First-principles data

* Sr$_3$CaMnTi$_3$O$_{12}$ in Pma2: r2SCAN+U absolute value of eQV_zz/h at the manganese nucleus 26.4 MHz, highest-frequency Mn NQR line 7.78 MHz
* Sc8AsSe4S3 in R-3m: r2SCAN meta-GGA absolute value of eQV_zz/h at the sulfur nucleus 0.977 MHz, highest-frequency S NQR line 0.491 MHz
* SrMnZr$_2$N$_4$ in Cmcm: r2SCAN meta-GGA absolute value of eQV_zz/h at the manganese nucleus 18.8 MHz, highest-frequency Mn NQR line 5.01 MHz, main component V$_{zz}$ of the EFG tensor at Zr 2.80 ×10²¹ V/m², EFG asymmetry parameter η at the Zr site 0.37, absolute value of eQV_zz/h at the zirconium nucleus 11.9 MHz, highest-frequency Zr NQR line 3.48 MHz
* EuNi$_2$Ga$_3$ in Cmcm: r2SCAN meta-GGA absolute value of eQV_zz/h at the nickel nucleus 6.66 MHz, highest-frequency Ni NQR line 3.60 MHz